First-principles data

| formula | symmetry | case | theory | remark | result |
|---|---|---|---|---|---|
| intermetallic W<sub>2</sub>RuPt | Pmmm, no. 47 | - | r2SCAN | - | density of states within about 0.2 eV of the Fermi level 0.512 states/eV per atom; mean Fermi velocity 5.461 10⁵ m/s; shear modulus (Hill average) 159.3 GPa; Young's modulus (Hill average) 409.1 GPa; Poisson's ratio (Hill average) 0.284; longitudinal speed of sound in a polycrystal 5.373 km/s |
| intermetallic PtCu | P2<sub>1</sub>3, no. 198 | - | WC | - | density of states within about 0.2 eV of the Fermi level 0.783 states/eV per atom |
| MgScAl6 | P4/mmm | +0.5% biaxial strain in the (001) plane | r2SCAN | - | density of states within about 0.2 eV of the Fermi level 0.372 states/eV per atom; energy relative to the unstrained cell 0.579 meV/atom; mean in-plane stress, positive in tension 0.943 GPa |
| Heusler Co2FeGe | Fm-3m | - | HSEsol | - | density of states within about 0.2 eV of the Fermi level 0.114 states/eV per atom; spin polarisation near the Fermi level 100 %; shear modulus (Hill average) 114.1 GPa; Young's modulus (Hill average) 291.6 GPa; elastic constant C11 322.1 GPa; elastic constant C12 167.3 GPa |
| intermetallic PtCo<sub>2</sub>PdNi<sub>4</sub> | Pmmm, no. 47 | uniaxially strained by -1% along [100] | PBEsol | - | density of states within about 0.2 eV of the Fermi level 1.439 states/eV per atom; spin polarisation near the Fermi level -75.70 %; largest spin moment on one atom 1.782 μB; energy relative to the unstrained cell 0.647 meV/atom; uniaxial stress, positive in tension -1.671 GPa |
| intermetallic Ti<sub>2</sub>Co<sub>3</sub>Ir | R-3m, no. 166 | - | TM | - | density of states within about 0.2 eV of the Fermi level 1.392 states/eV per atom |
| SnSi<sub>5</sub>C<sub>2</sub> | Pmm2, no. 25 | - | r2SCAN | - | density of states within about 0.2 eV of the Fermi level 0.241 states/eV per atom |
| CoIrNiAl | Pmmm | - | WC | - | density of states within about 0.2 eV of the Fermi level 1.239 states/eV per atom; mean Fermi velocity 2.511 10⁵ m/s; spin polarisation near the Fermi level -24.05 %; largest spin moment on one atom 0.998 μB |
| intermetallic BaMg<sub>2</sub>Ag<sub>3</sub> | P4/mmm, no. 123 | - | PBEsol | doubtful | density of states within about 0.2 eV of the Fermi level 0.433 states/eV per atom |
| Ir4HgGa3 | P4/mmm | on the lattice of Ir4ZnGa3 | PBEsol | - | density of states within about 0.2 eV of the Fermi level 0.217 states/eV per atom |
| palladium zinc oxide PdZnO<sub>2</sub> | R-3m, no. 166 | - | LDA | - | density of states within about 0.2 eV of the Fermi level 0.681 states/eV per atom; mean Fermi velocity 3.753 10⁵ m/s |
| intermetallic Zr<sub>4</sub>TiMg<sub>5</sub> | P4/mmm, no. 123 | (001) in-plane biaxial strain of -1% | PBEsol | - | density of states within about 0.2 eV of the Fermi level 0.682 states/eV per atom; energy relative to the unstrained cell 0.347 meV/atom; mean in-plane stress, positive in tension -0.295 GPa |